{"compound": "TlPbInCl₆", "space_group": "P312, #149", "method": "r²SCAN+rVV10 shifted to the HSE06 gap", "long-wavelength refractive index": 1.89, "optical dielectric constant": 3.57, "RI at 589 nm": 1.94, "optical birefringence (λ → ∞)": 0.041, "birefringence at a wavelength of 589 nm": 0.045, "Abbe number V_d": 23}
{"compound": "ScSnTe", "space_group": "P4/nmm, #129", "method": "r²SCAN+rVV10", "reflectance at a wavelength of 450 nm [%]": 52, "reflectance at a wavelength of 550 nm [%]": 46, "reflectance at a wavelength of 633 nm [%]": 43, "reflectance at a wavelength of 650 nm [%]": 43}